DFT results

r²SCAN+rVV10//rev-vdW-DF2 predicts that the elementary step cyclo[CH₂CH₂CH₂CH₂CH₂CH₂]_ads → cyclo[CH₂CH₂CH₂CH₂CH₂CH]_ads + H_ads at the Al-terminated RuAl(100) surface (remark: the same calculation in rev-vdW-DF2 missed its lab check) has an energy barrier for the surface reaction from the adsorbed initial state of 1.42 eV and an apparent activation energy relative to the gas-phase reactant of 0.99 eV. optB88-vdW//rev-vdW-DF2 gives MoOCl₄* → MoCl₄* + O* on Mo(110) already carrying 7.1 × 10¹⁴ CH₃/cm² (supercell area of 1.12 nm²) (remark: the same calculation in rev-vdW-DF2 missed its lab check on clean surfaces' barriers; the layer rearranges into a higher form than its reference, and a lower one may exist; the barrier may be too high, as the path starts above the reactants' lowest state) an energy barrier for the surface reaction from the adsorbed initial state of 0.83 eV. RPBE//rev-vdW-DF2 gives the surface reaction CH₂NH_ads → CH₂_ads + NH_ads on Al₃Ti(110), Al termination an energy barrier for the surface reaction from the adsorbed initial state of 1.06 eV and an apparent activation energy relative to the gas-phase reactant of 0.24 eV. RPBE//rev-vdW-DF2 predicts that the reaction NH3* → NH2* + H* on Ir(111) precovered with 1.9 (MeCp) per nm² (1.61 nm² cell) has an energy barrier for the surface reaction from the adsorbed initial state of 1.09 eV and a reverse reaction barrier with respect to separately adsorbed products of 0.76 eV. optB88-vdW//rev-vdW-DF2 predicts that the reaction CO2* → CO* + O* on Si-terminated tetragonal MoSi2(112) precovered with 7.3 O per nm² (1.24 nm² cell) (remark: the same calculation in rev-vdW-DF2 missed its lab check on clean surfaces' barriers; the surface itself rearranges; the layer rearranges into a lower form than its reference; the layer has a lower arrangement that the search missed; counts from the reactant's rearranged layer; the top may be too high, as its layer is in a higher form than the reactant's; may include a further rebuilding of the surface; only an estimate, as no saddle converged) has an energy barrier for the surface reaction from the adsorbed initial state of 0.97 eV and a reverse reaction barrier with respect to separately adsorbed products of 1.57 eV. rev-vdW-DF2 predicts that the surface reaction cyclo[CH(SiH)CHCHCHCH](ads) → cyclo[CH(Si)CHCHCHCH](ads) + H(ads) on ScSi(010) with Sc/Si termination (cell with c < a < b) (remark: this method missed its lab check; the program warned about an electronic state) has an energy barrier for the surface reaction from the adsorbed initial state of 0.50 eV. RPBE//rev-vdW-DF2 predicts that SiBr₂Cl₂(ads) → SiBr₂Cl(ads) + Cl(ads) on Si-terminated TaSi₂(101̄2) (remark: the reactant is unbound in this method, so this means little) has an energy barrier for the surface reaction from the adsorbed initial state of 0.95 eV. optB88-vdW//rev-vdW-DF2 predicts that the reaction Ni(iPr-amd)2* → Ni(CH3CH(CH3)NC(CH2)NCH(CH3)CH3)(iPr-amd)* + H* on Si-terminated NiSi2(111) (iPr-amd: N,N'-diisopropylacetamidinate) (remark: the same calculation in rev-vdW-DF2 missed its lab check) has an energy barrier for the surface reaction from the adsorbed initial state of 1.93 eV and an apparent activation energy relative to the gas-phase reactant of -1.47 eV. rev-vdW-DF2 gives H–P bond scission of PH* to H* + P* over the Al termination of θ-CuAl₂(001) (remark: this method missed its lab check) an energy barrier for the surface reaction from the adsorbed initial state of 0.33 eV. r²SCAN+rVV10//rev-vdW-DF2 gives the elementary step RuF3* + * → RuF2* + F* on Ru(0001) (remark: the same calculation in rev-vdW-DF2 missed its lab check) an energy barrier for the surface reaction from the adsorbed initial state of 0.49 eV. rev-vdW-DF2 predicts that the surface reaction SiH₃_ads → SiH₂_ads + H_ads on single-crystal W(110) (remark: this method missed its lab check) has an energy barrier for the surface reaction from the adsorbed initial state of 0.05 eV. optB88-vdW//rev-vdW-DF2 predicts that the surface reaction SiHF_ads → SiH_ads + F_ads on single-crystal Rh(211) (remark: the same calculation in rev-vdW-DF2 missed its lab check) has an energy barrier for the surface reaction from the adsorbed initial state of 1.01 eV.